Simulation summary

compound, case, functional, remark, result
"Si(110), with one H on each top Si atom", "etch step (*Si)(*SiH)SiF2 + HF(g) → (*SiH)SiF3 + *SiH (HF breaking the Si-Si back bond; once the site has reacted with 1 HF), 1.25 nm² cell", transition-state theory on HSE06-D3(BJ)//r2SCAN+rVV10 with a ωB97M-V cluster correction, r2SCAN+rVV10 missed its lab check on barriers; a higher saddle may lie on the way, common logarithm of the rate in s⁻¹ per empty site for crossing the barrier from the gas at 1 Torr and 25 °C -16.9; common logarithm of the rate in s⁻¹ per empty site for crossing the barrier from the gas at 1 Torr and 250 °C -8.5; common logarithm of the rate in s⁻¹ per empty site for crossing the barrier from the gas at 1 Torr and 600 °C -4.0; base-10 logarithm of the first-order rate constant in s⁻¹ for reaction of the adsorbed reactant at 25 °C -11.1; base-10 logarithm of the first-order rate constant in s⁻¹ for reaction of the adsorbed reactant at 250 °C -1.4
α-cristobalite SiO2(101) with 4.9 Si-CH3 per nm², "etch step (*O)3Si(CH3) + HCl(g) → (*O)3SiCl + CH4(g) (HCl replacing CH3), 1.63 nm² surface cell", transition-state theory on HSE06-D3(BJ)//r2SCAN+rVV10 with a CCSD(T) cluster correction, r2SCAN+rVV10 missed its lab check on barriers, common logarithm of the rate in s⁻¹ per empty site for crossing the barrier from the gas at 1 Torr and 25 °C -31.0; common logarithm of the rate in s⁻¹ per empty site for crossing the barrier from the gas at 1 Torr and 250 °C -16.5; common logarithm of the rate in s⁻¹ per empty site for crossing the barrier from the gas at 1 Torr and 600 °C -8.8; base-10 logarithm of the first-order rate constant in s⁻¹ for reaction of the adsorbed reactant at 25 °C -25.7; base-10 logarithm of the first-order rate constant in s⁻¹ for reaction of the adsorbed reactant at 250 °C -9.5; base-10 logarithm of the first-order rate constant in s⁻¹ for reaction of the adsorbed reactant at 600 °C -0.9
Si(001)-2x1:Cl containing one Ge atom in the subsurface position right below the reaction site, "reaction GeH4(g) + Cl* → H* + GeH3Cl(g) (exchange with a surface group; the two bonds swap partners) at a surface Si atom, 2.36 nm² surface cell", transition-state theory on ωB97M-V//r2SCAN+rVV10 with a CCSD(T) cluster correction, not checked against measurements, "lg(r/s⁻¹) per free surface site, gas → TS, 1 Torr, 400 °C -9.9; lg(r/s⁻¹) per free surface site, gas → TS, 1 Torr, 600 °C -6.8; lg(r/s⁻¹) per free surface site, gas → TS, 1 Torr, 800 °C -4.9; lg(r/s⁻¹) per free surface site, gas → TS, 1 Torr, 1000 °C -3.6"